Simulation summary

Within r²SCAN, EuSF (P4/nmm, #129) is found to have an energy of formation of -2.91 eV per atom.
Within r²SCAN, Zr4Pt4Ga2SbTe (I-4, #82) (nonmagnetic calculation) is found to have an energy of formation of -1.03 eV per atom.